Q: What does DFT (r2SCAN) give for amorphous Ge7Se50Te43 (remark: a learned potential made the glass)?
A: The static dielectric constant ε_0 is 21.7.

Task: estimate the r²SCAN+D3 result for amorphous S-Ge-Ga (40 at.% Ge and 14 at.% Ga, balance S) (remark: a learned potential made the glass).
Answer: ΔE_f -0.282 eV/atom

Task: estimate the DFT (r2SCAN) result for amorphous SiON (38.3 at.% Si, 32.1 at.% O and 29.6 at.% N) (remark: a learned potential made the glass).
Answer: static dielectric constant ε_0 6.42

Q: What does DFT (r2SCAN) give for amorphous aluminum hafnium tantalum oxide (Hf/(Al+Hf+Ta) = 0.38, Ta/(Al+Hf+Ta) = 0.21) (remark: a learned potential made the glass)?
A: The static dielectric constant ε_0 is 14.5.